DFT results

When the point defect Re_Si in Ni₃Si (No. 221) (Δμi ≤ 0 and vacancy E_f ≥ 0 as the only bounds on the rich limits, no limits from other compounds) is calculated with optB86b-vdW on r2SCAN geometries (remark: not checked against measurements), the dissolution energy of Re from bulk Re (Ni-rich) is 0.38 eV and the dissolution energy of Re from bulk Re (Si-rich) is 2.19 eV.